{"compound": "LiAuC2", "space_group": "P-6m2", "system": "(11-20) surface, 5.6 Å film", "method": "DFT (r2SCAN)", "E_surf [J m-2]": 0.33}
{"compound": "RbSnCl3 (rubidium tin trichloride)", "space_group": "P2_1/m", "system": "(001)-oriented surface, film 7.8 angstroms in thickness", "method": "DFT (PBEsol)", "E_surf [J m-2]": 0.07}